Computed values

PBEsol ΔSCF on r2SCAN+rVV10 geometries run on pristine C54 TiSi2(001), N atom (in C12H29N3Ta; bonded to 2 C and Ta, and to Ti of the surface) of reacted Ta(NtBu)(NEt2)3 (split into C12H29N3Ta (on Si and Ti) and C4H10N (on Si and Ti)), areal coverage of 0.64 per square nanometer (remark: its lab check passed, but had no case like this; the thin slab distorts; the surface is metastable, as it has a lower form; other products may be lower) finished: N 1s BE (vs. E_F, one-point calibration to experiment) = 398.61 eV
harmonic transition-state theory on r2SCAN+rVV10//rev-vdW-DF2 run on CH3C(C)CHC(C)CH3* → CH3C(C)CHCCH3* + C* on Ru(0001) (remark: the same calculation in rev-vdW-DF2 missed its lab check on barriers) finished: log10 of the forward rate constant in s⁻¹ at 200 °C = -4.3, log10 of the forward rate constant in s⁻¹ at 300 °C = -1.3, log10 of the forward rate constant in s⁻¹ at 400 °C = 0.9, log10(k_rev/s⁻¹) at 300 °C, per site at unit coverages = 1.6
r2SCAN ΔSCF on r2SCAN+rVV10 geometries run on monoclinic HfO2(001) after amination, with bridge-bonded NH2 at 3.8 nm⁻² and bridge-bonded OH at 3.8 nm⁻², Cl atom (bonded to Hf of the surface; accepting an H bond from N, accepting an H bond from O) of reacted SiMe3Cl (split into C3H9Si (on N) and Cl (on Hf)), areal coverage of 0.95 per square nanometer (remark: not checked against measurements; the surface is metastable, as it has a lower form; other products may be lower) finished: Cl 2p3/2 CLS w.r.t. the Si-bound Cl site of gas-phase TMSCl = -3.20 eV, initial-state part of the Cl 2p3/2 shift (relative to Cl bonded to Si in gaseous SiMe3Cl) = -1.68 eV, final-state (screening) part of the Cl 2p3/2 shift (relative to Cl bonded to Si in gaseous SiMe3Cl) = -1.52 eV
r2SCAN+rVV10//rev-vdW-DF2 run on cyclo[CH(SiI)CHCHCHCH]* → Cp(ads) + SiI* on the Si-terminated (10-12) surface of NbSi2 (remark: the same calculation in rev-vdW-DF2 missed its lab check; the barrier may be too low, as DFT didn't follow the whole path) finished: E_a from the adsorbed reactant = 0.60 eV